First-principles data

A15 Mo3Ge, Zn-for-Ge substitution (ZnGe), 1 in every 8 substituted / HISS / density of states within about 0.4 eV of the Fermi level 0.375 states/eV per atom
Zr3Ti3GaSb2 (P-62m), Bi-for-Sb substitution (BiSb), 1 in every 6 substituted / hybrid DFT (HSE06) / density of states within about 0.4 eV of the Fermi level 0.280 states/eV per atom
Ru2Cl5I (Amm2), neutral Cl-site vacancy (VCl) (site 1 of 3), 32-site supercell / HSE06+D3(BJ) / density of states within about 0.4 eV of the Fermi level 0.286 states/eV per atom
BaInTeO6 (P312), neutral In interstitial (In_{i}), 27-site supercell / DFT (PBEsol) / density of states within about 0.4 eV of the Fermi level 0.000 states/eV per atom
Ti2Mo8Ge3Si3 (P1), neutral Ge-site vacancy (VGe) (next to 2 Ge and 8 Mo), 32-site supercell / TM / density of states within about 0.4 eV of the Fermi level 0.571 states/eV per atom
Pd5Au6 (C2/m), Pt substituting for Pd (next to 6 Au and 6 Pd), 1 in 15 / r2SCAN+SOC / density of states within about 0.4 eV of the Fermi level 0.702 states/eV per atom
Cu2Al3 (P-3m1), Sn-for-Cu substitution (SnCu), 1 in every 12 substituted / DFT-LDA / density of states within about 0.4 eV of the Fermi level 0.300 states/eV per atom
RhCo2Al4 (R-3m), neutral Rh-site vacancy (VRh), 28-site supercell / optB88-vdW / density of states within about 0.4 eV of the Fermi level 0.611 states/eV per atom
Ti4AgC3 (P63/mmc), Cu substituting for Ag, 16.7% Cu / hybrid DFT (HSE06) / density of states within about 0.4 eV of the Fermi level 0.317 states/eV per atom
Fe3Si (Fm-3m), Cu substituting for Si, 25% Cu / optB86b-vdW / density of states within about 0.4 eV of the Fermi level 0.992 states/eV per atom / spin polarisation near the Fermi level -2.08 % / net spin moment of the cell 21.54 μB / largest spin moment on one atom 2.414 μB
ZrCr6Ge6 (P6/mmm) / OFR2 / density of states within about 0.4 eV of the Fermi level 0.805 states/eV per atom
MoRh2 (Pnma), Pt substituting for Rh (site 1 of 2), 1 in 16 / DFT (r2SCAN) / density of states within about 0.4 eV of the Fermi level 0.671 states/eV per atom
La2Cu2O5 (Pbam) / hybrid DFT (HSE06) / density of states within about 0.4 eV of the Fermi level 0.191 states/eV per atom
ZrV2 (P63/mmc) / BEEF-vdW / density of states within about 0.4 eV of the Fermi level 1.673 states/eV per atom
TaNbRu4Rh2 (P4/mmm), W-for-Nb substitution (WNb), 1 in every 4 substituted / DFT (r2SCAN) / density of states within about 0.4 eV of the Fermi level 0.877 states/eV per atom
Sc2Ni12P7 (P-6), Hf-for-Sc substitution (HfSc) (15-fold site), 1 in every 4 substituted / hybrid DFT (HSE06) / density of states within about 0.4 eV of the Fermi level 0.316 states/eV per atom